Computed values

Crystal; Case; Theory; Hf–O(carboxy) WBI; Hf–N(ring) WBI; Hafnium–hydroxo Wiberg bond order (WBO); Smallest Hf–O(water) Wiberg bond index (WBI); Maximum Hf–OH₂ Wiberg bond index
aqueous [Hf(C6H4NO2)(OH)(H2O)5]²⁺; "dodecahedral, singlet, ligand bound by 1 carboxyl O and 1 ring N; ligand, in any protonation state: picolinate"; ωB97M-V/SMD//B3LYP-D4 with no outer waters; 0.56; 0.36; 0.90; 0.31; 0.37